First-principles data

When SrW4O12 (Im-3m) is calculated with r2SCAN+U, the volume is 13 Å³ per atom.
When the (11-22) face of Lu5Pt3 intermetallic (P6_3/mcm) is calculated with r²SCAN, the work function is 3.4 eV.